First-principles data

Q: What does RPBE//r2SCAN+rVV10 give for the reaction C2H5S* → C2H5* + S* at a full inhibitor layer of diethyl sulfide (bound by Et2S → C2H5S* + C2H5*; 2.2 per nm²) on TiN (100), bare (cell footprint 1.78 nm²) (remark: r2SCAN+rVV10 missed its lab check on layers' densities and losses; the reference surface relaxed to a lower form)?
A: The activation barrier is 1.80 eV.